Q: What does r²SCAN give for an O atom (neighbours Ga at 1.83 Å (which has 4 O), Zn at 1.87 Å (3 O), In at 2.16 Å (4 O); 2.63 Å from the defect) at an O vacancy holding two H (charge +1; as H2; the missing O was bonded to 1 In, 1 Ga and 1 Zn; nearest metals In at 2.1 Å, Zn at 2.4 Å, Zn at 2.9 Å, Ga at 3.0 Å and Ga at 3.2 Å) in melt-quenched amorphous InGaZnO$_{4}$ (quench rate 3 K/ps) (remark: not checked against measurements; a learned potential made the glass; it may ionize in a larger cell; this form is never the stable one in HSE06)?
A: The isotropic ¹⁷O hyperfine coupling is -100 MHz, the principal ¹⁷O hyperfine value (smallest in size) is -92.0 MHz, the principal ¹⁷O hyperfine value (middle in size) is -93.0 MHz and the principal ¹⁷O hyperfine value (largest in size) is -114 MHz.

Task: estimate the detailed balance with unit sticking on rev-vdW-DF2 result for adsorbed SiClF$_{3}$ on Co/Si-terminated CoSi(100) (remark: this method missed its lab check on binding energies).
Answer: log10 of the desorption rate constant in s⁻¹ (200 °C) 12.1, log10 of the desorption rate constant in s⁻¹ (300 °C) 12.7 and log10 of the desorption rate constant in s⁻¹ (400 °C) 13.1